Computed values

monoclinic NbTaLi2O6 (space group C2/m) by vdW-DF (remark: doubtful: it includes the strain energy of another functional's geometry) → enthalpy of formation -2.79 eV/atom
tetragonal TiMoHf2O8 (space group P-42m) by PBEsol → enthalpy of formation -3.02 eV/atom
orthorhombic Zr4HfN5 (space group Immm) by vdW-DF-cx (remark: doubtful: it includes the strain energy of another functional's geometry) → enthalpy of formation -2.19 eV/atom
trigonal Cd2SeTe (space group P3m1) by PBE+D3(BJ) (remark: doubtful: it includes the strain energy of another functional's geometry) → enthalpy of formation -0.43 eV/atom
monoclinic Mn3Hg2O8 (space group C2/m) by WC → enthalpy of formation -1.57 eV/atom
PbZn4SeTe4 (space group R3m) by PBEsol → enthalpy of formation -0.35 eV/atom
monoclinic Al2Ga2InYN6 (space group Cm) by PBE (remark: doubtful: it includes the strain energy of another functional's geometry) → enthalpy of formation -0.72 eV/atom
WMoS4 (space group P-6m2) by r2SCAN+D3(BJ) → enthalpy of formation -1.02 eV/atom
6H-zinc sulphide (space group P63mc), started as P63mc (form 2) by PBE+D3 → enthalpy of formation -0.88 eV/atom [measured: ZnS (phase not stated): formation enthalpy = -201.7 kJ/mol (298 K)]
monoclinic In6Se7 (space group P21/m) by LDA (remark: doubtful: it includes the strain energy of another functional's geometry) → enthalpy of formation -0.47 eV/atom
orthorhombic Ta2Au2P3Cl3 (space group Amm2) by LDA (remark: doubtful: it includes the strain energy of another functional's geometry) → enthalpy of formation -0.49 eV/atom
tetragonal Sc2PN (space group P4/mmm) by PBE → enthalpy of formation -1.32 eV/atom
rhombohedral LiSbOS (space group R3m) by PBEsol → enthalpy of formation -1.00 eV/atom
monoclinic Pt3Ta5Si8 (space group Pm) by r2SCAN → enthalpy of formation -0.38 eV/atom
tetragonal Mo2Ba3O7 (space group I4/mmm) by PBEsol → enthalpy of formation -2.54 eV/atom
trigonal K2Sb2TiS6 (space group P-3) by PBEsol → enthalpy of formation -0.92 eV/atom
cubic SnGaNiMn (space group F-43m) by MS2 (remark: doubtful: it includes the strain energy of another functional's geometry) → enthalpy of formation 0.07 eV/atom
orthorhombic TiHfPb2O6 (space group Pmm2) by PBE → enthalpy of formation -2.38 eV/atom
trigonal ReMoS3Te (space group P3m1) by PBE+D3(BJ) → enthalpy of formation -0.55 eV/atom
trigonal Ge2S3Se (space group P3m1) by PET-MAD-S 1.6 (machine-learned potential) (remark: doubtful: it includes the strain energy of another functional's geometry) → enthalpy of formation -0.24 eV/atom
trigonal W2SSe3 (space group P-3m1), P-3m1 order with 5% unlike pairs by rev-vdW-DF2 → enthalpy of formation -0.65 eV/atom
Ga4Al3N4Sb3 (space group Cm) by PBEsol → enthalpy of formation -0.32 eV/atom
cubic TiCs4Se4 (space group P-43m) by PBE (remark: doubtful: it includes the strain energy of another functional's geometry) → enthalpy of formation -1.22 eV/atom
rhombohedral SnZnCl6 (space group R-3) by MACE-MPA-0 (machine-learned potential) → enthalpy of formation -1.02 eV/atom
TaMoPt4Si6 (space group Pm) by r2SCAN (remark: doubtful: it includes the strain energy of another functional's geometry) → enthalpy of formation -0.64 eV/atom
HgZn7SeTe7 (space group Pm) by r2SCAN → enthalpy of formation -0.52 eV/atom
W2Mo2GeSi7 (space group Pm) by LDA (remark: doubtful: it includes the strain energy of another functional's geometry) → enthalpy of formation -0.45 eV/atom
hexagonal Sr2RbAsI2 (space group P-6m2) by rSCAN → enthalpy of formation -1.64 eV/atom
cubic PbZrO3 (space group Pm-3m) by PBE → enthalpy of formation -2.44 eV/atom
rhombohedral GeIn2Te4 (space group R3m) by rev-vdW-DF2 → enthalpy of formation -0.21 eV/atom
tetragonal Fe5B2Si (space group I4/mcm) by PBE → enthalpy of formation -0.34 eV/atom
In3B5N8 (space group Imm2) by PET-OMat-S (machine-learned potential) (remark: doubtful: it includes the strain energy of another functional's geometry) → enthalpy of formation 0.08 eV/atom